r2SCAN+rVV10 gives the reaction (O)2SiH(NMe2)* + H2O → (O)2SiH(OH)* + HNMe2 (co-reactant's ligand exchange; following O-H* + SiH(NMe2)3 → O-SiH(NMe2)2* + HNMe2 and then O-H* + O-SiH(NMe2)2* → (O)2SiH(NMe2)* + HNMe2; the grafted Si is bonded to two O of the surface) on a-SiO2 (4.1 OH/nm²) (simulation box cross-sectional area: 1.45 nm2) (remark: this method missed its lab check on barriers; one patch of a glass that a learned potential made) an energy barrier relative to the adsorbed reactants of 0.70 eV, an ETS relative to the separated reactants of 0.10 eV, a reverse activation energy relative to the adsorbed products of 1.23 eV and an overall barrier height including desorption, max(Ej − Ei) over all states i and later states j of 0.74 eV.